Computed values

The band of the Si-H stretch of SiH bonded to three Si (5 modes per cell) at the reacting site before the step Si-H* + Hf(MeCp)2Me(OMe) → Si-Hf(MeCp)2(OMe)* + CH4 on H-passivated Si(100)-2×1 surface made up of H–Si–Si–H dimers (1.2 nm² per periodic cell) was studied in DFT (PBEsol) (remark: not checked against measurements), where its out-of-plane IR intensity per cell equals 68 km/mol. Within LAK on r²SCAN geometries, a Ga atom (bonded to 4 O; 3.52 Å from the defect) at interstitial H (charge -1; as H on metal; nearest metals Zn at 1.8 Å, Zn at 1.8 Å, Zn at 2.5 Å, Zn at 2.7 Å and In at 3.0 Å) in amorphous In-Ga-Zn oxide (In:Ga:Zn = 1:1:2) (remark: such values missed their lab check; a learned potential made the glass; usually not the lowest form at this charge) is found to have a ⁷¹Ga quadrupole coupling constant (C_Q) of -11.4 MHz. Within DFT (PBEsol), the band of the antisymmetric Sn-O stretch of O bonded to Mo and three Sn (the higher in wavenumber of 2 such; one mode per cell) at the reacting site after the step MoO2Cl2 → MoO2Cl* + Cl* on rutile-phase SnO2(110), clean (1.3 nm² per periodic cell) (remark: not checked against measurements; the product may have lower forms; less sure, as it couples to atoms that were held; rough, from few k-points) is found to have an infrared intensity per cell, sum of the two in-plane polarizations of 420 km/mol. Within HSE06+D3(BJ), a V_O–2H complex near the a-Al2O3/monolayer WSe2 interface (distance from interface 1 into the amorphous Al2O3: 1.7 Å) (remark: one site in one model; includes a wider rearrangement of the stack; this method missed its lab check) is found to have a trap level Et(+2/0) measured from EV of the WSe2 monolayer of 0.81 eV. Within r²SCAN-D4/SMD//B3LYP-D4, Si-Cl bond cleavage in Si(SiH3)3-Cl (cluster model of halogen-etched Si) by aqueous OH⁻ (direct mechanism with no adduct intermediate, 2 additional explicit waters, etchant concentration 1 mol/L) (remark: this method missed its lab check; the change with temperature is unreliable; rough, as its top isn't a saddle) is found to have a log10 of the pseudo-first-order Eyring rate constant per bond in s⁻¹ at 80 °C and 1 mol/L etchant of 6.5. 4-atom Bi nucleus on a Pt(111) substrate (lowest-energy structure found, unreacted with the surface) was studied in DFT (PBEsol) (remark: the same calculation in r2SCAN+rVV10 missed its lab check), where its energy per atom to break the cluster up completely into isolated adatoms on the surface equals -0.33 eV, its cluster binding energy per atom with respect to atoms in vacuum (> 0 if bound) equals 4.46 eV and its energy to split into supported clusters of 2 and 2 atoms equals -0.52 eV. Within HSE06 hybrid DFT, Ge on Si's site next to interstitial Cu in alpha-quartz SiO2 [P3221] (charge +2, spin 1/2, about C1 symmetry, nucleus: Cu with 4 O at 1.88 to 2.24 Å, part of the defect and with the most spin) is found to have a net spin within the atom's Voronoi cell of 0.782 electrons, a site-projected net spin of s character (PAW sphere) of 0.024 electrons, a p-orbital spin population in the atom's PAW sphere of -0.001 electrons and a d-projected spin magnetization within the atom's PAW sphere of 0.761 electrons. O loss from MoOCl4* to give MoCl4* and O* on the Si-terminated (110) facet of Mo3Si already carrying 17.7 Mo adatoms per nm² (slab cell with a surface area of 1.35 nm²) was studied in harmonic transition-state theory on optB88-vdW//rev-vdW-DF2 (remark: the same calculation in rev-vdW-DF2 missed its lab check on clean surfaces' barriers; an adsorbed state may be short-lived; it may split as it lands; the saddle has no imaginary mode on a rigid slab; may be too fast, as any rise to the separated fragments isn't counted; a reactant or product has no intact minimum), where its log10 of the rate constant of the forward reaction in s⁻¹ at 200 °C equals 10.8, its log10 of the rate constant of the forward reaction in s⁻¹ at 300 °C equals 11.1 and its log10 of the rate constant of the forward reaction in s⁻¹ at 400 °C equals 11.3. A Zn atom (bonded to 4 O at 1.94 to 2.14 Å) in Ga-Zn-O in the amorphous phase (Ga:Zn at. ratio 1:2) (pristine, quenched model 4) was studied in LAK on r²SCAN geometries (remark: such values missed their lab check; a learned potential made the glass), where its ⁶⁷Zn NMR quadrupolar coupling parameter C_Q equals -17.3 MHz. Within HSE06 + one-dimensional multiphonon theory, a nearest-neighbor O(i)–P(Si) pair in beta-Si3N4 [P63/m, No. 176] (total magnetization (μB): 1 for q = 0, 0 for q = -1) (remark: it has rearranged away from the named sites; other routes probably dominate; near or past the s-wave limit, so it only shows fast capture; such values missed their lab check badly, and real capture can be far faster) is found to have a hole capture cross-section σp at 150 K via direct multiphonon emission, defect charge q = -1 before capture of 1.6e-14 cm². Within CCSD(T)//ωB97X-D3(BJ), dissociative ionization of gaseous TaF5(OH2) by electron impact to give TaF5 + H2O⁺ + 2 e⁻ (remark: not checked against measurements) is found to have a thermodynamic energy threshold E_thr at 0 K of 13.45 eV. N on the bare amorphous HfO2 surface (adsorbate loading of 0.84 per nm²) was studied in rev-vdW-DF2//r²SCAN+rVV10 (remark: not checked against measurements; one small patch, and a learned potential made the glass; a bond of the surface opens), where its energy of adsorption, negative when adsorption is favorable equals -2.30 eV and its adsorption energy relative to ½ N2 equals 2.86 eV. the third transition state in the aqueous cleavage of the Si-Si bond of Si(OH)2-Si on an edge of a ten-atom cage cut from silicon and capped with H, as on a (100) face (a cluster model of silicon) by water (helped by H3PO4) (3 further explicit waters, etchant at 1 mol/L, associative path; at this point: H transfer) was studied in ωB97M-V/SMD//B3LYP-D4, where its IAO charge on the central Si atom equals 1.57 e and its charge of the departing Si atom in the intrinsic atomic orbital basis equals -0.30 e. Within r²SCAN-D4/SMD//B3LYP-D4, the aqueous cleavage of the Si-Si bond of SiH(SiH3)2-SiH3 (a cluster model of silicon) by HF2⁻ (6 further explicit waters, etchant at 1 mol/L, an alternative to the lowest path found, associative path) (remark: this method missed its lab check) is found to have a Gibbs free energy barrier at 25 °C (largest rise from the reactants or any preceding minimum) of 133.9 kJ mol⁻¹. Within r²SCAN+rVV10, Cd single atom + V_S(top) + V_S(bottom), nearest pair, in free-standing 1T-HfS2 monolayer (remark: this method missed its lab check) is found to have an adsorption energy at the most stable site, relative to the isolated atom (positive = bound) of 1.19 eV, a saddle-point energy for permeation relative to the free atom of 0.76 eV, an energy relative to bulk Cd at its deepest site of 0.14 eV, a ΔETS for passing through the sheet (ref. bulk Cd) of 2.08 eV, a lowest-energy-site energy with respect to an adatom on the pristine monolayer of -0.95 eV and an energy at the top of the pass-through path measured from the adatom state on the pristine monolayer of 1.00 eV. A Pt(Si) center in 4H-SiC [P63mc, No. 186] (4H polytype, charge +1, spin 1/2, on the hexagonal site of Si, about Cs symmetry, nucleus: Si with 4 C at 1.87 to 1.88 Å, 3.14 Å from the atom with the most spin, mean of 2 alike) was studied in DD-PBE0 on HSE06 geometries, where its net spin within the atom's Voronoi cell equals 0.022 electrons. A nearest-neighbor Ta(Hf)–Mg(Hf) pair in ordered Hf0.5Zr0.5O2 [Pc, No. 7] (polar orthorhombic phase, Hf and Zr in alternate (001) planes, charge 0, spin 1/2, about C1 symmetry, nucleus: Mg with 6 O at 2.08 to 2.29 Å, part of the defect, 2.1 Å from the atom with the most spin) was studied in r²SCAN on HSE06 geometries, where its CQ(²⁵Mg) equals 4.58 MHz and its net spin within the atom's Voronoi cell equals -0.005 electrons. Fe on Ga's site next to Ge on Ga's site in wurtzite GaN [P63mc] (charge +1, spin 5/2, about Cs symmetry, nucleus: Ga with 4 N at 1.93 to 1.99 Å, 3.18 Å from the atom with the most spin, mean of 2 alike) was studied in PBEsol on HSE06 geometries (remark: the isotropic part lacks core polarization), where its ⁶⁹Ga isotropic hyperfine coupling equals 11.1 MHz and its anisotropic part (A∥ − a_iso)/2 of the ⁶⁹Ga hyperfine interaction equals 1.30 MHz. the gas-phase reaction Ti(OH)2I2 + H2O → Ti(OH)3I + HI was studied in ωB97X-D3(BJ), where its new Ti–O bond length in the first product equals 1.78 Å, its Ti–O Mayer bond order in the first product (new bond) equals 1.12, its Hirshfeld atomic charge of titanium in product 1 equals 0.58 e, its length of the newly formed H–I bond in the second product equals 1.61 Å and its H–I Mayer bond order in the second product (new bond) equals 0.99. Within HSE06 on r²SCAN geometries, one impact of a neutral 25 eV Ar atom on pristine (100) facet of MgO (incident along the normal, aimed at a point 0.1 Å from the highest Mg atom, on a line that passes 0.10 Å from Mg at the top and 0.09 Å from O 2.1 Å below the top, slab at 0 K, at the moment of the greatest force on the projectile) (remark: not checked against measurements; one trajectory, not a mean) is found to have an E_pot relative to the resting slab plus the isolated projectile of 11.21 eV. A surface Pd atom (bonded to 9 Pd, and to Cl of the adsorbate; 0.1 Å above the adsorbate-free surface's top heavy atom) beside reacted SiHCl3 (split into Cl3Si (on Pd) and H (on Pd)) on clean Pd(111) surface (coverage = 0.95/nm2) was studied in r²SCAN+rVV10 (remark: other products may be lower), where its length of the shortest palladium–palladium bond equals 2.76 Å, its longest Pd–Pd bond length equals 2.83 Å and its d(Pd–Cl_ads) equals 2.52 Å. Within B3LYP-D4/C-PCM, the first intermediate in the aqueous cleavage of the Si-O bond of SiF3-OZr(OH)3 (a cluster model of a silicate of Zr) by H3PO4 (3 further explicit waters, etchant at 1 mol/L, associative path; at this point: adduct) is found to have a Si–O distance to the leaving group of 1.637 Å. the reaction Ir(MeCp)(cod)* → Ir(cyclo[CCH2CH2CHCHCH2CH2CH])(MeCp)* + H* on Ir(211) precovered with 1.1 (MeCp) per nm² (1.82 nm² cell, cod: 1,5-cyclooctadiene) was studied in harmonic transition-state theory on RPBE//rev-vdW-DF2 (remark: an adsorbate's ring lies on the surface, and has nearly left its metal; may be too fast, as any rise to the separated fragments isn't counted), where its log10 of the rate constant of the forward reaction in s⁻¹ at 200 °C equals 8.5, its log10 of the rate constant of the forward reaction in s⁻¹ at 300 °C equals 9.2 and its log10 of the rate constant of the forward reaction in s⁻¹ at 400 °C equals 9.8. S on P's site next to a vacancy of Ga in zinc-blende GaP [F-43m] (charge -1, spin 1/2, about Cs symmetry, nucleus: P with 4 Ga at 2.36 to 2.41 Å, 3.98 Å from the atom with the most spin, mean of 2 alike) was studied in r²SCAN on HSE06 geometries (remark: the isotropic part lacks core polarization), where its isotropic hfcc a(³¹P) equals 42.2 MHz and its anisotropic part of the ³¹P hyperfine tensor, (A∥ − a_iso)/2 equals 15.3 MHz. A top Y atom (originally bonded to 3 O and 3 F) carrying 2 I (the surface has 2 F fewer) on fluorinated bixbyite Y2O3(111) with 3.1 F/nm² (1.94 nm² slab cell) was studied in r²SCAN+rVV10 (remark: a state may be metastable), where its Bader charge of the Y atom equals 2.14 e, its total Bader charge of the ligands equals -1.45 e, its Δz of the Y atom (positive outward) equals 0.04 Å, its shortest Y–surface bond length equals 2.16 Å and its number of bonds still linking the Y atom to the surface equals 4. the reaction Co(CH2CHCH2)(CO)3(g) + 1/2 CH3CH2OH(g) → Co(s) + 3/2 CH2CCH2(g) + 1/2 CH3CHO(g) + 3/2 CO2(g) was studied in r²SCAN+rVV10//rev-vdW-DF2 (remark: this method missed its lab check, putting depositions too far uphill), where its electronic energy of reaction equals 1.38 eV, its ΔG_rxn (200 °C, each gas at 1 bar) equals -0.07 eV, its ΔG_rxn (300 °C, each gas at 1 bar) equals -0.34 eV and its ΔG_rxn (400 °C, each gas at 1 bar) equals -0.60 eV. polar orthorhombic (Pca21) HfO2 with Sc on 6.25% of the cation sites and compensating vacancies on 1.56% of the O sites (uniform switching with polar-spacer interchange, (111) film, ε_biax = +2%, one quasirandom Hf30Sc2O63 cell) was studied in r2SCAN meta-GGA (remark: not checked against measurements; another path to the same state is lower), where its polarization switching barrier equals 51.0 meV per formula unit. C_O + H near the interface of amorphous Al2O3 on amorphous InGa3Zn2O8 (distance from interface 1 into the amorphous InGa3Zn2O8: 1.0 Å) was studied in HSE06 hybrid DFT (remark: one site in one model; the passivant doesn't stay bonded at the defect; its depth differs with its charge), where its net spin moment, q = +6 equals 1 μB and its max. Hirshfeld spin per atom (C, q = +6) equals 0.33 μB. bond cleavage in CH3CH(CH3)OH* to yield CH3CH(CH2)OH* and H* on Ru(0001) with an acetylacetonate adlayer of 2.5 ligands nm⁻² (1.59 nm² cell, acac: acetylacetonate) was studied in harmonic transition-state theory on optB88-vdW//rev-vdW-DF2 (remark: the same calculation in rev-vdW-DF2 missed its lab check on clean surfaces' barriers; any barrier to entering the layer is left out; may be too fast, as any rise to the separated fragments isn't counted), where its log₁₀ of the reaction probability per gas-surface collision at 300 °C, without blocking by the layer equals -3.4. Within HSE06 hybrid DFT, V_O + 2 H near the a-HfO2/a-SiO2 interface (distance from interface 1 into the amorphous SiO2: 5.5 Å) (remark: one site in one model) is found to have a net spin moment, q = +1 of 1 μB and a max. Hirshfeld spin per atom (Si, q = +1) of 0.53 μB. the reaction Ni(tmeda)Cl2* → NiCl2* + tmeda* on Ni/Si-terminated NiSi(111) precovered with 3.9 I per nm² (1.54 nm² cell, tmeda: tetramethylethylenediamine) was studied in optB88-vdW//rev-vdW-DF2 (remark: the same calculation in rev-vdW-DF2 missed its lab check on clean surfaces' barriers; the path may rise further; only an estimate, as no saddle converged), where its barrier height from the adsorbed reactant to the transition state equals 0.37 eV. Within PBEsol on HSE06 geometries, F on O's site next to Fe on Ga's site in β-Ga2O3 [C2/m] (charge 0, spin 2, on the O site with 3 Ga at a mean 1.91 Å and the Ga site with 6 O at a mean 2.00 Å, about C1 symmetry, nucleus: O with 2 Ga at 1.80 to 1.90 Å and 1 Fe at 2.06 Å, 2.06 Å from the atom with the most spin) is found to have a ¹⁷O A_iso of -12.0 MHz, an electron–nuclear dipolar coupling constant T for ¹⁷O (A∥ = A_iso + 2T) of -2.04 MHz, a ¹⁷O quadrupole coupling constant of -4.10 MHz and a net spin within the atom's Voronoi cell of 0.075 electrons.